1. an O vacancy near the interface of amorphous SiO2 on amorphous InGaZnO4, 0.1 Å into the amorphous SiO2 from interface 2, total charge +1, reaction: H in the O vacancy → the vacancy + H on a nearby anion: r2SCAN + harmonic transition-state theory (remark: one path at one site in one model; only H's modes are counted; no tunnelling; not checked against measurements) k_H/k_D for the forward reaction at 125 °C 2.2, k_H/k_D for the forward reaction at 400 °C 1.7, reverse H/D kinetic isotope effect at 125 °C 4.6, reverse H/D kinetic isotope effect at 400 °C 2.6
2. trivalent silicon defect (neighbors: 2 Ge + 1 Si) near the interface of Si-lattice-matched strained Si0.75Ge0.25(001) with a HfO2-on-SiO2 dielectric, 0.6 Å into the Si0.75Ge0.25 from interface 4, the lower (001) face of Si0.75Ge0.25 against SiO2, total charge 0, reaction: Si• + H2 → Si-H + H: r2SCAN + harmonic transition-state theory (remark: one path at one site in one model; the released atom ends up bonded, not free; an end point may not be fully relaxed; only H's modes are counted; no tunnelling; the same calculation in HSE06 missed its lab check) k_H/k_D for the forward reaction at 125 °C 4.8, k_H/k_D for the forward reaction at 400 °C 2.8
3. V_O near the SiO2/Si0.75Ge0.25(001) interface, Si0.75Ge0.25 strained to Si, 2.0 Å into the amorphous SiO2 from interface 1, total charge 0, reaction: Si-Si + H2 → Si-H + H-Si: r2SCAN + harmonic transition-state theory (remark: one path at one site in one model; may include a change elsewhere in the stack; the reactants have a lower arrangement; only H's modes are counted; no tunnelling; not checked against measurements) k_H/k_D for the forward reaction at 125 °C 2.3, k_H/k_D for the forward reaction at 400 °C 2.2
4. silicon dangling bond back-bonded to three nitrogen atoms near the interface of Si3N4 on polar GaN faces, 1.0 Å into the amorphous Si3N4 from interface 2, the N face, (000-1), of GaN against Si3N4, total charge 0, reaction: Si-H + H′2 → Si-H′ + HH′: r2SCAN + harmonic transition-state theory (remark: one path at one site in one model; only H's modes are counted; no tunnelling; not checked against measurements) k_H/k_D for the forward reaction at 125 °C 2.8, k_H/k_D for the forward reaction at 400 °C 2.3, reverse H/D kinetic isotope effect at 125 °C 2.3, reverse H/D kinetic isotope effect at 400 °C 2.1
5. V_O defect in the interface region of a-HfO2 on a-In2O3, 0.5 Å into the amorphous In2O3 from interface 2, total charge +1, reaction: H in the O vacancy → the vacancy + H on a nearby anion: r2SCAN + harmonic transition-state theory (remark: one path at one site in one model; only H's modes are counted; no tunnelling; not checked against measurements) k_H/k_D for the forward reaction at 125 °C 1.9, k_H/k_D for the forward reaction at 400 °C 1.6
6. O vacancy near the interface of HfO2/SiO2 on the Si(001) substrate, 2.1 Å into the amorphous SiO2 from interface 3, the second interface of SiO2 with HfO2, total charge 0, reaction: Si-Si + H2 → Si-H + H-Si: r2SCAN + harmonic transition-state theory (remark: one path at one site in one model; only H's modes are counted; no tunnelling; not checked against measurements) k_H/k_D for the forward reaction at 125 °C 1.7, k_H/k_D for the forward reaction at 400 °C 1.8, reverse H/D kinetic isotope effect at 125 °C 2.5, reverse H/D kinetic isotope effect at 400 °C 1.8
7. a regular Hf-O bond near the interface of amorphous HfO2 on amorphous InGa3Zn2O8, 3.0 Å into the amorphous HfO2 from interface 1, total charge 0, reaction: among the atoms of Hf-O + HF, a step that breaks O-Hf, O-H, O-Hf, O-Hf, Hf-O, Hf-O and Hf-F and forms Zn-O, O-Hf, O-Hf, O-Hf, O-Hf, O-Hf, O-H, Hf-F, Hf-O, Hf-F and Hf-O: r2SCAN + harmonic transition-state theory (remark: one path at one site in one model; a more direct path may be much lower; may include a change elsewhere in the stack; more than one step, with one saddle converged; only H's modes are counted, with one too many at the saddle; no tunnelling; not checked against measurements) k_H/k_D for the forward reaction at 125 °C 1.3, k_H/k_D for the forward reaction at 400 °C 1.2, reverse H/D kinetic isotope effect at 125 °C 1.2, reverse H/D kinetic isotope effect at 400 °C 1.2
8. trivalent silicon defect bonded to three oxygen atoms near the SiO2/Si(001) interface in model 2, 2.6 Å into the amorphous SiO2 from interface 1, total charge 0, reaction: Si• + NH3 → Si-NH2 + H: r2SCAN + harmonic transition-state theory (remark: one path at one site in one model; the released atom ends up bonded, not free; an end point may not be fully relaxed; a higher saddle may be missing; more than one step, with one saddle converged; only H's modes are counted, with one too many at the saddle; no tunnelling; not checked against measurements) k_H/k_D for the forward reaction at 125 °C 0.9, k_H/k_D for the forward reaction at 400 °C 1.0
9. Si dangling bond bonded to two C atoms and one N atom near the interface between nitrided SiO<sub>2</sub> and 4H-SiC(11-20), 0.6 Å into the 4H-SiC from interface 1, total charge 0, reaction: Si• + NH3 → Si-NH2 + H: r2SCAN + harmonic transition-state theory (remark: one path at one site in one model; the bonds that change differ from those named; only H's modes are counted; no tunnelling; not checked against measurements) k_H/k_D for the forward reaction at 125 °C 7.6, k_H/k_D for the forward reaction at 400 °C 3.2, reverse H/D kinetic isotope effect at 125 °C 1.2, reverse H/D kinetic isotope effect at 400 °C 1.3
10. three-coordinated Si defect (2 × Si, 1 × O neighbors) near the interface of Si(001) with HfO2, 0.6 Å into the Si from interface 2, the lower (001) face of Si against HfO2, total charge 0, reaction: Si-H → bare Si + H in a nearby bond: r2SCAN + harmonic transition-state theory (remark: one path at one site in one model; only H's modes are counted; no tunnelling; the same calculation in HSE06 missed its lab check) k_H/k_D for the forward reaction at 125 °C 1.8, k_H/k_D for the forward reaction at 400 °C 1.6, reverse H/D kinetic isotope effect at 125 °C 1.7, reverse H/D kinetic isotope effect at 400 °C 1.5
11. threefold-coordinated N with a dangling bond (bonded to two Si and one Ga) near Si3N4/Al0.25Ga0.75N interfaces on polar Al0.25Ga0.75N faces, 1.4 Å into the amorphous Si3N4 from interface 1, the metal face, (0001), of Al0.25Ga0.75N against Si3N4, total charge +1, reaction: N-H + H on an anion → bare N + H2: r2SCAN + harmonic transition-state theory (remark: one path at one site in one model; a lower spin state wasn't relaxed; only H's modes are counted; no tunnelling; not checked against measurements) k_H/k_D for the forward reaction at 125 °C 7.3, k_H/k_D for the forward reaction at 400 °C 3.0, reverse H/D kinetic isotope effect at 125 °C 1.8, reverse H/D kinetic isotope effect at 400 °C 1.7
12. an N dangling bond (backed by two Si) near the interface of Si2N2O on Si(001), 4.7 Å into the amorphous Si2N2O from interface 2, total charge 0, reaction: N-H + H′2 → N-H′ + HH′: r2SCAN + harmonic transition-state theory (remark: one path at one site in one model; only H's modes are counted; no tunnelling; not checked against measurements) k_H/k_D for the forward reaction at 125 °C 3.2, k_H/k_D for the forward reaction at 400 °C 2.5, reverse H/D kinetic isotope effect at 125 °C 3.2, reverse H/D kinetic isotope effect at 400 °C 2.5
13. V_O defect in the interface region of a-HfO2 on a-In3GaZn2O8, 2.0 Å into the amorphous In3GaZn2O8 from interface 2, total charge +2, reaction: H in the O vacancy + H on a nearby anion → the vacancy + H2: r2SCAN + harmonic transition-state theory (remark: one path at one site in one model; only H's modes are counted, with one too many at the saddle; no tunnelling; not checked against measurements) k_H/k_D for the forward reaction at 125 °C 1.5, k_H/k_D for the forward reaction at 400 °C 1.1, reverse H/D kinetic isotope effect at 125 °C 1.0, reverse H/D kinetic isotope effect at 400 °C 1.0
14. V_O defect in the interface region of a-Al2O3 on a-InGaZn4O7, 5.1 Å into the amorphous Al2O3 from interface 2, total charge +1, reaction: H in the O vacancy → the vacancy + H on a nearby anion: r2SCAN + harmonic transition-state theory (remark: one path at one site in one model; may include a change elsewhere in the stack; only H's modes are counted; no tunnelling; not checked against measurements) k_H/k_D for the forward reaction at 125 °C 2.2, k_H/k_D for the forward reaction at 400 °C 1.7, reverse H/D kinetic isotope effect at 125 °C 4.3, reverse H/D kinetic isotope effect at 400 °C 2.5
15. an O vacancy near the interface of amorphous HfO2 on amorphous InGaZnO4, 6.7 Å into the amorphous InGaZnO4 from interface 2, total charge +2, reaction: H in the O vacancy + H on a nearby anion → the vacancy + H2: r2SCAN + harmonic transition-state theory (remark: one path at one site in one model; the H2 is bound to the site; the reactants have a lower arrangement; only H's modes are counted; no tunnelling; not checked against measurements) k_H/k_D for the forward reaction at 125 °C 2.5, k_H/k_D for the forward reaction at 400 °C 1.8
16. V_O defect in the interface region of a-Al2O3 on a-InGaZnO4, 1.6 Å into the amorphous InGaZnO4 from interface 2, total charge 0, reaction: the O vacancy + H2 → 2 H on its cations: r2SCAN + harmonic transition-state theory (remark: one path at one site in one model; only H's modes are counted; no tunnelling; not checked against measurements) k_H/k_D for the forward reaction at 125 °C 4.4, k_H/k_D for the forward reaction at 400 °C 2.8, reverse H/D kinetic isotope effect at 125 °C 2.0, reverse H/D kinetic isotope effect at 400 °C 1.7
17. a regular Al-O bond near the interface of amorphous Al2O3 on amorphous SiO2, 0.6 Å into the amorphous Al2O3 from interface 1, total charge 0, reaction: Al-O + H2O → Al-OH + H-O: r2SCAN + harmonic transition-state theory (remark: one path at one site in one model; the bonds that change differ from those named; an end point may not be fully relaxed; more than one step, with one saddle converged; only H's modes are counted, with one too many at the saddle; no tunnelling; not checked against measurements) k_H/k_D for the forward reaction at 125 °C 1.5, k_H/k_D for the forward reaction at 400 °C 1.2